First-principles data

[r²SCAN] amorphous InGaZnO₄, H atom (neighbours In at 1.84 Å (which has 4 O), Zn at 2.13 Å (5 O); nearest O at 2.65 and 2.76 Å) at an O vacancy holding one H (charge -1; as H on metal; the missing O was bonded to 1 In, 2 Ga and 1 Zn; nearest metals Ga at 2.0 Å, Zn at 2.0 Å, Ga at 2.2 Å, In at 2.4 Å and Zn at 3.3 Å) (remark: such values missed their lab check, which had only other elements; a learned potential made the glass; it may ionize in a larger cell; metals trap two of the electrons, and in HSE06 such forms are almost never as stable as charge +1): quadrupole coupling C_Q of ²H = 0.047 MHz, field-gradient asymmetry η = 0.13
[rev-vdW-DF2] reaction Ru(dmbd)* → Ru(CH3C(CH)C(CH2)CH3)* + H* on Ru(10-11), dmbd: 2,3-dimethylbutadiene: C-H distance in the transition state (breaking bond) = 1.61 Å, magnitude of the transition state's imaginary frequency (rigid slab) = 814 cm-1, net Bader charge on the adsorbate in the transition state = -0.37 e, zero-point correction to the forward barrier = -0.15 eV
[PBEsol] anatase-phase TiO₂ with 2 Ti replaced by P and 2 O replaced by N in a cell of 8 formula units, lowest-energy configuration found, relaxed to zero stress, space group P21, parent anatase axes with a ≤ b, single domain at 0 K and constant strain (remark: the same calculation in r2SCAN+rVV10 missed its lab check): mean static permittivity = 24.3, static permittivity along a = 28.3, static permittivity along b = 28.3, static permittivity along c = 16.4
[ωB97M-V/C-PCM//B3LYP-D4] wet-etch step in which aqueous OH⁻ breaks the Ge-O bond of the SiGe oxide model GeF₃-OSiH₃, 3 extra explicit H2O, [etchant] = 1 M, associative pathway (remark: this method missed its lab check): Gibbs energy of the fourth transition state relative to the separated reactants (Ge-O breaks, 25 °C) = -111.2 kJ/mol, Gibbs energy of the product complex relative to the separated reactants (25 °C) = -124.7 kJ/mol
[rev-vdW-DF2 on r2SCAN+rVV10 geometries] amorphous Y2Si2O7, reaction Y-O + H2O → Y-OH + H-O of one molecule with one Y-O bond, mean over 3 typical bonds (remark: barely checked against measurements; a learned potential made the glass; probably about 0.2 eV too low, to judge by coupled cluster on molecules; the search is unsure in glasses with a metal; many such bonds gave no path; at some sites the attacked bond doesn't fully break; at some sites the H passes by way of another atom): transition-state energy (relative to the free gas and the empty glass) = 0.85 eV
[LAK] oxygen vacancy in an O-rich W(110)/m-HfO₂(010)/W(110) stack (5.6 additional O per nm²), interface #1, 3.9 Å from the electrode's outermost atomic layer, in the monoclinic phase of HfO₂, CN = 3 (Hf), 9.4×10¹³/cm² (remark: one site in one model; includes a wider rearrangement of the stack; not checked against measurements): formation energy at the electrode's Fermi level (against O2 molecules) = 5.88 eV, scavenging energy to move this site's O into the electrode (negative if favourable) (between the electrode's inner atoms) = 6.54 eV, energy to move this site's O to the nearer interface (negative if favourable) = 1.97 eV
[PBEsol] titanium nitride (TiN) [Fm3̄m, no. 225], pure shear stress on the (111) plane in the [1̄1̄2] direction (remark: past the first instability in r2SCAN): true shear stress (at 17.5% shear strain) = 29.3 GPa, true shear stress (at 21% shear strain) = 31.4 GPa, true shear stress (at 24.5% shear strain) = 32.2 GPa, true shear stress (at 28% shear strain) = 31.6 GPa, true shear stress (at 31.5% shear strain) = 30.0 GPa
[a mean-field microkinetic model on RPBE//rev-vdW-DF2 (worse than guessing on published processes)] RhCp(C2H4)2/NH₃ thermal ALD process for Rh on Rh(211), doses: 10 Pa for 2 s then 100 Pa for 10 s, with 5 s purges (remark: this model missed its lab check; every site acts as a step edge in the model; the precursor already loosens a ligand as it lands; the model has no sink for the precursor's carbon, so any that stays limits growth; no growth of Rh, with solid C favoured; that may be false, as this functional puts deposition too far uphill): net Rh growth per cycle (100 °C) = 0.00 atoms/nm²